Simulation summary

HfRu3C (space group Pm-3m) was studied in LAK, where its electronic density of states near the Fermi level (within about 0.2 eV) equals 0.260 states/eV per atom.

Within PET-MAD-S 1.6 (machine-learned potential), MgIn2Se2Te2 (space group C2) is found to have a bulk modulus of 27 GPa.

Within HSE06 hybrid DFT, ordered Cd0.4Hg0.6Se0.4Te0.2S0.4 (space group Pm) (under an applied pressure of 3 GPa) is found to have a theoretical bandgap energy of 0.5 eV.

Sc3Ni4Zn2 (space group C2/m) was studied in r²SCAN+rVV10, where its enthalpy of formation equals -0.4 eV atom⁻¹.

Within DFT (PBEsol), ScPtAu7 (space group Imm2) is found to have a theoretical bandgap energy of 0.0 eV.

ZrSnTe4 (space group Imm2) was studied in rev-vdW-DF2, where its enthalpy of formation equals -0.5 eV atom⁻¹.

SiC (space group P3m1) (+1% uniaxial strain along [1-100]) was studied in PET-OMAD-S (machine-learned potential), where its E_strain equals 1.449 meV atom⁻¹ and its tension-positive uniaxial stress equals 4.428 GPa.

In the lab, CuAlS2 (I-42d) shows a hole mass of 1.1 m_e (single crystal, heavy holes, topmost valence band V1, from exciton translation mass 1.0-1.3, exciton reflectivity analysis). chalcopyrite CuAlS2 was studied in mBJ, where its hole effective mass (harmonic mean over directions) equals 1.617 m_e.

In experiments on LaPd (Cmcm), the formation enthalpy is -150 kJ/mol (298 K, high temperature calorimetry). Within DFT-LDA, LaPd (space group P63/mmc) is found to have an enthalpy of formation of -0.7 eV atom⁻¹.

Experimentally, Zr2Si (C16, I4/mcm) has a density of 5.96 g/cm³ (calculated from X-ray cell). Within r2SCAN meta-GGA, Zr2Si (space group Pnma) is found to have a unit cell dimension a of 7.107 Å, a cell parameter along the b axis of 3.887 Å, a c lattice constant of 8.619 Å, a D_calc of 5.874 g/cm3, a mean NN distance of 2.754 Å and a d_min(Zr–first shell) of 2.718 Å.

Within r²SCAN+D3(BJ), Al3B5N8 (space group P-6m2) (under an applied pressure of 2 GPa) is found to have a unit cell dimension a of 2.767 Å, a c lattice constant of 26.12 Å, a D_calc of 2.369 g/cm3, a mean NN distance of 1.601 Å, a d_min(B–first shell) of 1.597 Å and a longest B bond length in the first coordination shell of 1.597 Å.

Cd3SeTe2 (space group Immm) was studied in PET-OMAD-S (machine-learned potential), where its enthalpy of formation equals -0.3 eV atom⁻¹.

Within DFT-LDA, Mn7Ni (space group Im-3m) (remark: doubtful: it includes the strain energy of another functional's geometry) is found to have an enthalpy of formation of 0.1 eV atom⁻¹.

Within r²SCAN-L, TaRhCoPt (space group Pmmm) (-1% uniaxial deformation along [001]) is found to have an electronic density of states near the Fermi level (within about 0.2 eV) of 0.332 states/eV per atom, a ⟨vF⟩ of 3.983 10⁵ m/s, a spin polarization ratio near the Fermi energy of -63.41 % and a largest on-site spin moment of 0.894 μ_B.

Within SevenNet-0 (machine-learned potential), In5MnPt6 (space group Immm) (remark: doubtful: it relaxed to a cell whose proportions differ from the given one's by over 8%) is found to have a Hill-averaged shear modulus GH of 10.54 GPa, an E_VRH of 30.89 GPa, a Poisson's ratio (Voigt–Reuss–Hill average) of 0.466, a polycrystalline P-wave velocity of 3.411 km/s, a vt (polycrystal) of 0.863 km/s and a Debye characteristic temperature from elastic data of 112.8 K.

Within BEEF-vdW, C34H44 (space group P-1) (under an applied pressure of 1 GPa) is found to have a hole effective mass (harmonic mean over directions) of 6.705 m_e.

AgIn6Sn (space group P4/mmm) was studied in r2SCAN meta-GGA, where its enthalpy of formation equals 0.1 eV atom⁻¹.

Experimentally, ZnSe0.5Te0.5 (alloy, F-43m) has a band gap of 2.12 eV. ordered ZnSe0.5Te0.5 (space group P3m1) was studied in r²SCAN50, where its theoretical lowest direct band-gap energy E_dir equals 3.905 eV.

NbRu3O8 (space group C2/m) was studied in SevenNet-l3i5 (machine-learned potential), where its bulk modulus equals 248 GPa.

Within HSE06 hybrid DFT, GaAlPAs (space group P3m1) (+3% biaxial strain in the (0001) plane) is found to have a me* of 0.13 m_e.

Within SOGGA11-X, ordered Mg0.6Hg0.4S0.2Te0.8 (space group R3m) (+3% uniaxial deformation along [1-100], cell otherwise fixed) is found to have a theoretical lowest direct band-gap energy E_dir of 2.789 eV.

SnPb2Si13 (space group P-42m) (+2.4% biaxial strain in the (001) plane, other dimensions held) was studied in r2SCAN meta-GGA (remark: doubtful: the gap is so narrow that the bands may be crossed or inverted), where its theoretical lowest direct band-gap energy E_dir equals 0.066 eV.

Within MACE-MPA-0 (machine-learned potential), Mo5V3 (space group Cmmm) is found to have an average volume per atom of 15 Å³ per atom.

Zn2PtSn (space group Cmc2_1) was studied in DFT (PBEsol), where its electronic density of states near the Fermi level (within about 0.2 eV) equals 0.319 states/eV per atom.